* RuGa₂ [Fddd], under 1.5 GPa: HSE06 hybrid DFT d_max from Ru to its first coordination shell 2.732 Å, ΔV/V_0 -0.810 %